Computed values

[r2SCAN+rVV10] AgAuTe2Se2 [P2/c]: volume = 25.8 Å³ per atom
[the study of doping limits (r2SCAN, against HSE06's band edges)] trirutile MgTa2O6: n-type doping limit below the conduction-band bottom = 0.13 eV, p-type doping limit above the valence-band top = 1.73 eV
[RPBE] CeAuZn [Pnma], (210) surface: adsorption energy of H by RPBE = -0.36 eV, adsorption energy of OH by RPBE = -1.36 eV, adsorption energy of H less that of OH by RPBE = 1.00 eV
[LDA] Ti2ZnC MAX phase: density = 5.53 g/cm³, energy above competing phases = 73 meV/atom, states at Fermi level = 0.69 per eV per atom
[r²SCAN] C2 Nb1 Y2 [C2/c, No. 15]: volume = 17.5 Å³ per atom
[r²SCAN] In8 Se1 [I4/mmm, No. 139]: density = 6.95 g/cm³, cohesive energy = 2.47 eV/atom, states at Fermi level = 0.45 per eV per atom
[r²SCAN] Sc4AgZn3 [P4/mmm]: bulk modulus = 84 GPa
[HSE06+D3] zinc-blende ZnSe [F-43m, No. 216]: net magnetic moment = 0.00 μB per atom